At the DFT-HSE06 level, Mo-site Mn in free-standing 2H-MoSe2 single layer (remark: a hybrid suits the metal reservoir poorly; a lower bound, as the guest's own compounds aren't counted; not checked against measurements) shows an E_f(q = 0), Mo-rich, μ_Mn = μ(α-Mn) of 2.29 eV and an E_f(q = 0), Se-rich, μ_Mn = μ(α-Mn) of -0.02 eV.
At the r²SCAN+rVV10 level, In_ad on free-standing ML 2H-WSe2 (remark: not checked against measurements) shows an E_f(q = 0), referenced to bulk In of 1.72 eV.
According to DFT-HSE06, free-standing 2H-MoS2 ML with Re at one Mo site and an H atom adsorbed beside it (remark: a hybrid suits the metal reservoir poorly; a lower bound, as the guest's own compounds aren't counted; not checked against measurements) has a formation energy in the neutral charge state (Mo-rich limit, μ_Re from hcp Re, μ_H from H2 gas) of 2.64 eV and a formation energy in the neutral charge state (S-rich limit, μ_Re from hcp Re, μ_H from H2 gas) of -0.28 eV.
According to r²SCAN+rVV10, a vacancy of B beside an adatom of H in free-standing monolayer h-BN (remark: not checked against measurements) has a formation energy of the neutral defect, referenced to H2 gas and α-B of 7.30 eV.
At the r²SCAN+rVV10 level, Zr on W's site beside an adatom of H in free-standing monolayer 2H-WS2 (remark: the same atoms are lower as another defect; not checked against measurements) shows a formation energy when neutral (from hcp Zr, H2 gas and bcc W) of -0.34 eV.
According to rev-vdW-DF2, Mo-site Au in free-standing 2H-MoTe2 single layer (remark: not checked against measurements) has an E_form (neutral, vs. fcc Au and bcc Mo) of 3.34 eV.
According to r²SCAN+rVV10, Sb substitutional at the Sn site of freestanding single-layer 1T-SnS2 (remark: a lower bound, as the guest's own compounds aren't counted; not checked against measurements) has a neutral-state formation energy at Sn-rich chemical potentials, with solid antimony as the Sb source of 1.28 eV and a neutral-state formation energy at S-rich chemical potentials, with solid antimony as the Sb source of -0.10 eV.
According to DFT-HSE06, P on Se's site in free-standing monolayer WSSe (Janus 2H) (remark: not checked against measurements) has a formation energy when neutral (from black P and solid Se) of 1.62 eV.